DFT results

With r2SCAN+rVV10, we obtain for a shorted capacitor of polar (Pca21) HfO2 (001) between W(110) electrodes (8 cation planes thick, bcc W strained to fit the film, abrupt single-domain model, polarization counted from cubic fluorite, with 1/2 H added for each outermost cation at its top interface, polarized toward the top interface, at the interface that the polarization points toward) (remark: not checked against measurements) an out-of-plane separation Δz between the film's outermost cations and the electrode's terminating plane of 2.61 Å, a corrugation of the electrode plane nearest the film of 0.31 Å, a Bader charge per unit area of the electrode half nearer the interface of 1.32 e/nm², a mean QTAIM charge of the outermost H atoms in the film of -0.51 e, a mean QTAIM charge of the outermost O atoms in the film of -1.26 e and a height of the film's outermost H atom relative to its last cation plane of 1.36 Å.
With RPBE//rev-vdW-DF2, we obtain for SiHCl2(ads) on C54-TiSi2(111) (Si-term., 5.9 I/nm² preadsorbed) (in-plane cell area 1.36 nm²) (remark: the same calculation in rev-vdW-DF2 missed its lab check on clean surfaces; the surface itself rearranges; an adsorbed state may be short-lived; the layer has a lower arrangement that the search missed) a formation energy taking HCl(g), SiH4(g) and H2(g) as reference states of -0.21 eV and a coverage-induced change in adsorption energy from the clean surface (positive if weaker) of 1.17 eV.
With HSE06 on r2SCAN geometries, we obtain for an O atom (bonded to 1 In and 2 Ga; 3.13 Å from the defect) at interstitial H (charge -1; as H on metal; nearest metals Ga at 1.8 Å, In at 1.9 Å, Ga at 2.8 Å, Ga at 3.0 Å and Zn at 3.2 Å) in amorphous multicomponent oxide with In, Ga and Zn cations in a mole ratio of 1:4:1 (remark: such values missed their lab check; a learned potential made the glass; usually not the lowest form at this charge) a ¹⁷O quadrupole coupling C_Q (eQV_zz/h) of 5.98 MHz.
Calculations on the intermediate in the aqueous oxidation of the Si-H bond of Si-H on the dimer of a nine-atom cage cut from Si(100) and capped with H (a cluster model of silicon) by H2O2 with F⁻ (3 further explicit waters, etchant at 1 mol/L, its parts already together, multistep oxidation; at this point: adduct) with B3LYP-D4/C-PCM yield a Si–H distance to the leaving group of 1.496 Å, a new Si–O bond length of 1.904 Å and an angle of the new bond relative to the bond to the leaving group of 90 °.